Calculations on CaPdZnGe (space group R3m) with PET-MAD-S 1.6 (machine-learned potential) yield a VRH shear modulus G of 25.21 GPa, a Young's modulus E in the Hill approximation of 67.13 GPa, an elastic constant C<sub>11</sub> of 132.8 GPa, an elastic constant C<sub>12</sub> of 77.08 GPa, an elastic constant C<sub>13</sub> of 34.89 GPa and an elastic constant C<sub>33</sub> of 79.11 GPa.

Calculations on In7As4Sb3 (space group R3m) with DFT (PBEsol) yield a VRH shear modulus G of 22.16 GPa, a Young's modulus E in the Hill approximation of 57.73 GPa, an elastic constant C<sub>11</sub> of 81.77 GPa, an elastic constant C<sub>12</sub> of 34.92 GPa, an elastic constant C<sub>13</sub> of 29.06 GPa and an elastic constant C<sub>33</sub> of 89.63 GPa.